Calculated properties

[DFT-PBE] cubic WO3, under biaxial strain of -0.5% in the (001) plane: lowest optical phonon frequency at Γ (imaginary shown as negative) = -290.2 cm-1